Al6ZnMgEu2 in C222, No. 21 / HSE06 / net spin moment 1.41 Bohr magnetons per atom